Crystal	Space group	System	Functional	Mean-field estimate of T_N from the spin-disordered state [K]
Ac3Fe4LaO12	Pm, monoclinic	transition: Néel	r2SCAN disordered spins	1139
GeMgMn	P4/nmm, tetragonal	transition: Néel	PBE disordered spins, mean field	503